Computed values

compound; space group; case; theory; result
Pd-Au-In compound Pd₈AuIn₂; C2/m; (100) facet, 13.4-Å-thick slab; DFT (r2SCAN); "average nearest-neighbor distance ⟨d_NN⟩ 2.719 Å; film thickness measured between the outermost atomic centers 12.47 Å; shortest interatomic distance d_min 2.676 Å"
Pt8In; I4/mmm; (100) surface, 4.2 Å film; DFT (r2SCAN); "average nearest-neighbor distance ⟨d_NN⟩ 2.665 Å; film thickness measured between the outermost atomic centers 2.646 Å; shortest interatomic distance d_min 2.633 Å"
Mg-Ga compound MgGa; Cmcm; (110) facet, 11.0-Å-thick slab; DFT (r2SCAN); "average nearest-neighbor distance ⟨d_NN⟩ 2.610 Å; film thickness measured between the outermost atomic centers 9.073 Å; shortest interatomic distance d_min 2.483 Å"
Fe4Ni; -; (10-11) film, about 8 Å thick ({733} on the underlying cubic axes), with Mn for the outermost Fe; DFT (PBEsol); "average nearest-neighbor distance ⟨d_NN⟩ 2.382 Å; out-of-plane distance between the outermost atoms 8.434 Å; nearest-neighbour distance from a substitution site to the rest of the slab 2.446 Å"
Hf4SnSe9Te; Cm; sheet, 1 layer; HSE06+D3; "average nearest-neighbor distance ⟨d_NN⟩ 2.667 Å; out-of-plane distance between the outermost atoms 3.591 Å; lattice parameter a 3.779 Å; b lattice parameter 32.81 Å"
CsCuBr₃ (cesium copper bromide); I4/mmm; (100) facet, 7.3-Å-thick slab; DFT (r2SCAN); "average nearest-neighbor distance ⟨d_NN⟩ 2.614 Å; film thickness measured between the outermost atomic centers 6.945 Å; shortest interatomic distance d_min 2.290 Å"
Sc₂AlN₃ (scandium aluminum nitride); -; (100) slab, approximately 11 Å thick, {211} in cubic notation, with yttrium replacing the outermost scandium; DFT (PBEsol); "average nearest-neighbor distance ⟨d_NN⟩ 2.043 Å; out-of-plane distance between the outermost atoms 9.677 Å; nearest-neighbour distance from a substitution site to the rest of the slab 2.080 Å"
Al₄HfZr₂C₆ (aluminum hafnium zirconium carbide); R3̄m; (101̄1) facet, 8.6-Å-thick slab; DFT (r2SCAN); "average nearest-neighbor distance ⟨d_NN⟩ 2.048 Å; film thickness measured between the outermost atomic centers 7.461 Å; shortest interatomic distance d_min 1.885 Å"
Ni-Sn compound NiSn₂; Pnma; (010) facet, 6.0-Å-thick slab; DFT (r2SCAN); "average nearest-neighbor distance ⟨d_NN⟩ 2.534 Å; film thickness measured between the outermost atomic centers 5.184 Å; shortest interatomic distance d_min 2.502 Å"
Mg-Ta-Pt compound Mg₂TaPt₃; P4/mmm; (110) facet, 8.1-Å-thick slab; DFT (r2SCAN); "average nearest-neighbor distance ⟨d_NN⟩ 2.707 Å; film thickness measured between the outermost atomic centers 6.729 Å; shortest interatomic distance d_min 2.644 Å"
EuTiO₃Cl (110); C2/m; 10.7-Å-thick slab; DFT (PBEsol); "average nearest-neighbor distance ⟨d_NN⟩ 2.056 Å; film thickness measured between the outermost atomic centers 10.20 Å; shortest interatomic distance d_min 1.739 Å"
La3Pt3P2; -; (001) film, about 8 Å thick (on the ordered crystal's own axes), with Ag for the outermost Pt; DFT (PBEsol); "average nearest-neighbor distance ⟨d_NN⟩ 2.720 Å; out-of-plane distance between the outermost atoms 6.213 Å; nearest-neighbour distance from a substitution site to the rest of the slab 2.516 Å"
Sr₂SiO₄ (001); Fddd; 12.9-Å-thick slab; hybrid DFT (HSE06); "average nearest-neighbor distance ⟨d_NN⟩ 1.871 Å; film thickness measured between the outermost atomic centers 11.22 Å; shortest interatomic distance d_min 1.632 Å"
LiTaO₃ (lithium tantalum oxide); Cmcm; (010) facet, 11.3-Å-thick slab; DFT (PBEsol); "average nearest-neighbor distance ⟨d_NN⟩ 1.875 Å; film thickness measured between the outermost atomic centers 9.777 Å; shortest interatomic distance d_min 1.784 Å"
Ni-Cu-Zn compound Ni₄Cu₃Zn; I4/mmm; (100) facet, 5.9-Å-thick slab; DFT (r2SCAN); "average nearest-neighbor distance ⟨d_NN⟩ 2.396 Å; film thickness measured between the outermost atomic centers 4.122 Å; shortest interatomic distance d_min 2.361 Å"
SrLaAuGe; F-43m; (110) surface, 7.9 Å film; DFT (r2SCAN); "average nearest-neighbor distance ⟨d_NN⟩ 3.169 Å; film thickness measured between the outermost atomic centers 5.842 Å; shortest interatomic distance d_min 3.075 Å"